NiCu2(100) surface [C2/m] (3.8 Å thick layer) was studied in DFT-LDA, where its work function equals 4.92 eV.
A (0001)-cut slab of silver (thickness: approx. 7 Å) was studied in PBE+D4, where its work function equals 4.49 eV.
A sheet of NiSe [P4/nmm] (1 layer) was studied in PBE+D3(BJ) (remark: doubtful), where its work function equals 4.88 eV.
Within DFT-LDA, I substituting for Te in a sheet of InTe (25% I) (remark: doubtful) is found to have a work function of 4.45 eV.
The (001) surface of W2MoSi6 [Fmmm] (20.4 Å film) was studied in WC, where its work function equals 4.35 eV.
RuAs4(010) surface [P21/c] (5.1 Å thick layer) was studied in GGA-PBEsol, where its work function equals 4.56 eV.
A neutral gallium monovacancy in a sheet of gallium(II) sulfide (calculated in a cell of 36 atoms) was studied in r²SCAN+rVV10 (remark: doubtful), where its work function equals 6.51 eV.
Within GGA-PBE, the (110) surface of Nb2RhGa [Pmmm] (11.6 Å film) is found to have a work function of 4.64 eV.
Within GGA-PBE, ordered Mg0.5Zn0.5O(010) surface [Cmmm] (11.6 Å thick layer) is found to have a work function of 5.15 eV.
Within revPBE, CdIn(010) surface [Cmmm] (11.8 Å thick layer) is found to have a work function of 3.86 eV.
Within DFT-LDA, the (001) surface of WMo2 [Fmmm] (20.0 Å film) is found to have a work function of 4.51 eV.
MgAg(10-10) surface [R-3m] (5.2 Å thick layer) was studied in GGA-PBE, where its work function equals 4.08 eV.
Within r²SCAN+rVV10, the (11-20) surface of α-MoB2 [P6/mmm] (13.6 Å film) is found to have a work function of 5.33 eV.
Within GGA-PBEsol, YAuZn4(11-20) surface [P6/mmm] (8.8 Å thick layer) is found to have a work function of 3.33 eV.
Within GGA-PBE, PtNiGe2(010) surface [P21/m] (5.4 Å thick layer) is found to have a work function of 4.62 eV.
Within GGA-PBEsol, hcp nickel(0001) surface [P63/mmc] (10.0 Å thick layer) is found to have a work function of 5.23 eV. Measurements on Ni (Fm-3m) find a work function of 4.96 eV (average value).